DFT results

At the DFT-r2SCAN level, an O atom (bonded to 1 In, 1 Ga and 1 Zn at 1.88 to 2.13 Å) in amorphous form of InGaZnO4 (non-defective cell, melt-quench realization 8) (remark: such values missed their lab check; a learned potential made the glass) shows a C_Q(¹⁷O) of 3.36 MHz and a quadrupole asymmetry parameter η of 0.39.

At the HSE06 on r²SCAN geometries level, an O atom (bonded to 2 In and 2 Zn; 3.52 Å from the defect) at an O vacancy holding one H (charge -1; as H on metal; the missing O was bonded to 3 In; nearest metals In at 1.5 Å, In at 2.2 Å, Ga at 2.5 Å, In at 2.7 Å and In at 3.5 Å) in amorphous In-Ga-Zn-O (In:Ga:Zn = 3:1:2) (remark: such values missed their lab check; a learned potential made the glass; it may ionize in a larger cell; metals trap two of the electrons, and in HSE06 such forms are almost never as stable as charge +1; includes a lasting rearrangement of the glass) shows a C_Q(¹⁷O) of 2.79 MHz.

At the HSE06 on r²SCAN geometries level, an O atom (bonded to 1 Ga and 3 Zn; to 1 In, 1 Ga and 2 Zn without the defect; 3.60 Å from the defect) at interstitial H (charge -1; as a hydroxyl; nearest metals Zn at 2.4 Å, Zn at 2.5 Å, Zn at 2.6 Å, Ga at 2.6 Å and Zn at 3.0 Å) in amorphous In-Ga-Zn oxide (In:Ga:Zn = 1:3:6) (remark: such values missed their lab check; a learned potential made the glass; metals trap two of the electrons, and in HSE06 such forms are almost never as stable as charge +1; includes a lasting rearrangement of the glass) shows a C_Q(¹⁷O) of 1.46 MHz.

At the LAK on r²SCAN geometries level, an O atom (bonded to 2 In and 2 Zn; to 2 In and 1 Zn without the defect; 2.94 Å from the defect) at interstitial H (charge +1; as a hydroxyl; nearest metals Zn at 2.5 Å, Zn at 2.5 Å, Zn at 2.6 Å, Zn at 2.6 Å and Zn at 2.6 Å) in amorphous oxide of In and Zn in the atomic ratio 1:3 (remark: such values missed their lab check; a learned potential made the glass; includes a lasting rearrangement of the glass; the sign means little, as η is near 1) shows a C_Q(¹⁷O) of -3.11 MHz.

According to DFT-r2SCAN, an O atom (bonded to 2 Ga and 1 Zn; 3.18 Å from the defect) at an O vacancy holding two H (charge 0; as two H on metals; the missing O was bonded to 1 In and 3 Zn; nearest metals Zn at 1.9 Å, Zn at 2.1 Å, Zn at 2.3 Å, In at 2.6 Å and Zn at 3.1 Å) in amorphous In-Ga-Zn-O (In:Ga:Zn = 1:1:4) (remark: such values missed their lab check; a learned potential made the glass) has a C_Q(¹⁷O) of 5.80 MHz and a quadrupole asymmetry parameter η of 0.52.

At the LAK on r²SCAN geometries level, an O atom (bonded to 3 Zn; 3.59 Å from the defect) at an O vacancy (charge +2; the missing O was bonded to 2 In and 1 Zn; nearest metals In at 2.0 Å, In at 2.1 Å, Zn at 2.8 Å, Zn at 3.3 Å and Zn at 3.5 Å) in amorphous oxide of In and Zn in the atomic ratio 1:1 (remark: such values missed their lab check; a learned potential made the glass) shows a C_Q(¹⁷O) of 3.77 MHz.

At the HSE06 on r²SCAN geometries level, an O atom (bonded to 3 In and 1 Zn; 3.68 Å from the defect) at an O vacancy holding one H (charge +1; as H on metal; the missing O was bonded to 2 In, 1 Ga and 1 Zn; nearest metals Ga at 2.0 Å, Zn at 2.2 Å, In at 2.4 Å, In at 2.6 Å and In at 2.8 Å) in amorphous In-Ga-Zn-O (In:Ga:Zn = 4:1:1) (remark: such values missed their lab check; a learned potential made the glass) shows a C_Q(¹⁷O) of 1.29 MHz.

At the LAK on r²SCAN geometries level, an O atom (bonded to 2 Ga and 1 Zn at 1.83 to 1.90 Å) in amorphous In-Ga-Zn-O (In:Ga:Zn = 2:2:1) (non-defective cell, melt-quench realization 5) (remark: such values missed their lab check; a learned potential made the glass) shows a C_Q(¹⁷O) of 5.45 MHz.